DFT results

According to r2SCAN, TiC (space group Fm-3m) (on the lattice of ZrC) has an elastic constant C44 of 140.5 GPa, a ħω_p (directional average) of 3.336 eV, a mean ρ_0 × λ over crystal directions of 27.67 10⁻¹⁶ Ω m², a ν_VRH of 0.114, a longitudinal sound speed in the polycrystalline material of 6.838 km/s and a v_t (polycrystal) of 4.513 km/s. Experiment gives unstrained TiC (phase not stated) a Poisson's ratio of 0.19 (near-stoichiometric).